DFT results

When Pt₂CuZn (Cmmm, #65) is calculated with HSE12s, the theoretical band gap is 0.00 eV.
When Zr2MoPd (P4/mmm) is calculated with r²SCAN (remark: without LO-TO splitting), the top optical phonon is 231 cm⁻¹.
When LaTaNbIr2 (F222) is calculated with r²SCAN, the density of states within about 0.4 eV of the Fermi level is 0.593 states/eV per atom, the highest zone-centre vibration of the computed cell is 253.1 cm⁻¹ and the energy of mixing from LaTa2Ir2 and LaNb2Ir2 in the I4/mmm structure is 1.197 meV/atom.
We ran HSE on BaMgPd₂ (R3̄m, #166) and found that its elastic Debye temperature is 203.8 K.